{"compound": "monoclinic Hf3S2Se2Te2", "space_group": "No. 5", "method": "r2SCAN+D3(BJ)", "average electron effective mass [m_0]": 0.52}
{"compound": "hexagonal InNi3", "space_group": "No. 194", "method": "r²SCAN", "theoretical density [g cm⁻³]": 9.495, "mean NN distance [Å]": 2.520, "unit-cell parameter a [Å]": 5.297, "c-axis length [Å]": 4.188, "average distance from Ni to its 12 nearest neighbors [Å]": 2.612, "experimental value": "a = 5.32, c = 4.24 Å (Ni3Sn type)"}
{"compound": "AgInSe2", "space_group": "R-3m", "system": "Be substituting for In, 1 in 7", "method": "GGA-PBEsol", "ΔE_sub [eV]": 0.70}
{"compound": "(110) ferroelectric orthorhombic ZrO2 surface", "system": "7.3 Å thick film", "method": "LDA", "remark": "doubtful: it includes the strain energy of another functional's geometry", "specific surface energy [J/m^2]": 1.68, "experimental value": "ZrO2 (monoclinic, P21/c): mean surface energy 2.9 J/m² (surface enthalpy, hydrated surface, averaged over facets, calorimetry on nanoparticles)"}
{"compound": "monoclinic AgLaCaSe3", "space_group": "No. 11", "method": "r²SCAN", "average electron effective mass [m_0]": 0.51}
{"compound": "hexagonal Nb3Se4", "space_group": "No. 176", "system": "Si_{Nb}, site fraction 1/12", "method": "N12", "electronic DOS in a window of about ±0.4 eV centered on the Fermi energy [states/eV per atom]": 0.459}
{"compound": "monoclinic VLaOSe2", "space_group": "No. 12", "system": "Sn_{V} (12-fold site), site fraction 1/6", "method": "PBEsol+DMFT", "maximum dynamically screened moment of a d shell in the paramagnetic state [μB]": 2.353, "largest instantaneous d-shell magnetic moment [μB]": 2.660}
{"compound": "tetragonal W5V4Nb", "space_group": "No. 123", "method": "HSEsol", "electronic DOS in a window of about ±0.2 eV centered on the Fermi energy [states/eV per atom]": 0.667}
{"compound": "rhombohedral RhBiF6", "space_group": "No. 148", "system": "Co_{Rh}, site fraction 1/4", "method": "GGA-PBEsol", "M_tot per cell [μB]": 3.985, "maximum site-projected spin moment [μB]": 2.968}
{"compound": "VPt3", "space_group": "Pm-3m", "system": "Al substituting for V, 1 in 8", "method": "GGA-PBEsol", "electronic DOS in a window of about ±0.4 eV centered on the Fermi energy [states/eV per atom]": 0.953, "spin polarization around the Fermi energy [%]": 60.78, "M_tot per cell [μB]": 8.023, "maximum site-projected spin moment [μB]": 1.406}
{"compound": "orthorhombic TaBa2As3", "space_group": "No. 63", "method": "PET-OMAD-S (machine-learned potential)", "remark": "doubtful: it relaxed to a cell whose proportions differ from the given one's by over 8%", "heat of formation [eV per atom]": -0.88}
{"compound": "(11-20) rhombohedral NbTiHf2N4 surface", "space_group": "No. 160", "system": "6.2 Å thick film", "method": "r²SCAN", "workfunction [eV]": 3.32}
{"compound": "MgPdGa", "space_group": "P-62m", "system": "(10-10) surface, 21.3 Å film", "method": "vdW-DF-cx", "electronic DOS in a window of about ±0.2 eV centered on the Fermi energy [states/eV per atom]": 0.338}
{"compound": "triclinic GaInB2As2P2", "space_group": "No. 1", "method": "r2SCANh", "calculated VBM–CBM gap [eV]": 0.85}
{"compound": "tetragonal RhK2CsO2", "space_group": "No. 139", "system": "K_{Cs}×, 30-atom supercell, elemental reference states", "method": "HSE", "remark": "doubtful: it includes the strain energy of another functional's geometry", "ΔE_f [eV]": 0.02}
{"compound": "tetragonal Tl2HSI", "space_group": "No. 99", "system": "As_{S}, site fraction 1/6", "method": "r²SCAN", "M_tot per cell [μB]": 1.002, "maximum site-projected spin moment [μB]": 0.296}
{"compound": "Ti4InSiC2", "space_group": "P-6m2", "system": "(11-20) surface, 7.7 Å film", "method": "r²SCAN", "mean NN distance [Å]": 2.223, "height difference between the highest and lowest nuclei in the film [Å]": 6.190, "shortest interatomic distance d_min [Å]": 1.974}
{"compound": "(010) monoclinic Sc5YS6 surface", "space_group": "No. 12", "system": "5.5 Å thick film", "method": "r2SCAN+SOC", "electronic DOS in a window of about ±0.2 eV centered on the Fermi energy [states/eV per atom]": 0.474}
{"compound": "orthorhombic Ga3InP2As2", "space_group": "No. 38", "system": "S_{As}, site fraction 1/8", "method": "HSE", "remark": "doubtful: it includes the strain energy of another functional's geometry", "ΔE_sub [eV]": 0.67}
{"compound": "Co2Ag", "space_group": "P-3m1", "system": "(10-10) surface, 4.5 Å film", "method": "HSE", "total magnetic moment per atom [μB per atom]": 1.37}
{"compound": "hexagonal Au4Mg6Sr", "space_group": "No. 187", "system": "v_{Mg}× (12-fold site), 33-atom simulation cell", "method": "GGA-PBEsol", "electronic DOS in a window of about ±0.4 eV centered on the Fermi energy [states/eV per atom]": 0.417}
{"compound": "monoclinic Ni9Nb2La", "space_group": "No. 12", "system": "v_{Ni}× (10-fold site), 36-atom simulation cell", "method": "vdW-DF", "electronic DOS in a window of about ±0.4 eV centered on the Fermi energy [states/eV per atom]": 1.126}
{"compound": "(100) tetragonal Co2CaP2 surface", "space_group": "No. 129", "system": "7.7 Å thick film", "method": "BEEF-vdW", "calculated VBM–CBM gap [eV]": 0.00}
{"compound": "hexagonal V2Ti", "space_group": "No. 194", "method": "PET-OMAD-S (machine-learned potential)", "G_H [GPa]": 25.71, "VRH Young's modulus [GPa]": 72.79, "elastic modulus C11 [GPa]": 190.5, "elastic modulus C12 [GPa]": 114.7, "elastic modulus C13 [GPa]": 122.1, "elastic modulus C33 [GPa]": 197.4}
{"compound": "hexagonal Pd2YSi", "space_group": "No. 194", "method": "GGA-PBEsol", "electronic DOS in a window of about ±0.2 eV centered on the Fermi energy [states/eV per atom]": 0.455, "G_H [GPa]": 52.12, "VRH Young's modulus [GPa]": 138.1, "elastic modulus C11 [GPa]": 220.9, "elastic modulus C12 [GPa]": 126.6, "elastic modulus C13 [GPa]": 83.71}
{"compound": "SrHfO3", "space_group": "R-3c", "method": "MS-PBEl", "calculated largest E_g near the Fermi energy [eV]": 4.453, "calculated energy gap between occupied and unoccupied states [eV]": 4.453, "experimental value": "SrHfO3 (cubic perovskite, Pm-3m): band gap 6.1 eV"}
{"compound": "rhombohedral FeLaO3", "method": "PBEsol+DMFT", "maximum dynamically screened moment of a d shell in the paramagnetic state [μB]": 4.636, "largest instantaneous d-shell magnetic moment [μB]": 4.669}
{"compound": "trigonal Rb2FrBr3", "space_group": "No. 164", "method": "HSE", "V/N [Å3/atom]": 45.7}
{"compound": "(010) monoclinic Al3InAs3Sb surface", "space_group": "No. 8", "system": "10.4 Å thick film", "method": "GGA-PBEsol", "CBM depth below vacuum [eV]": 4.44}
{"compound": "B8 AlAs", "system": "Zr_{Al}, site fraction 1/18", "method": "OFR2", "remark": "doubtful", "electronic DOS in a window of about ±0.4 eV centered on the Fermi energy [states/eV per atom]": 0.161}
{"compound": "CuHg2BS4", "space_group": "I-4", "system": "(100) surface, 8.2 Å film", "method": "r²SCAN", "specific surface energy [J/m^2]": 0.66}
{"compound": "tetragonal Zn2Ag5Mg", "space_group": "No. 140", "system": "Ag_{Mg}×, 32-atom supercell, elemental reference states", "method": "PET-OMat-S (machine-learned potential)", "ΔE_f [eV]": 0.55}